Simulation summary

Calculations on the (100) facet of Zn2GeTe4 in #82 with r2SCAN+rVV10 yield an ionization energy of 4.96 eV.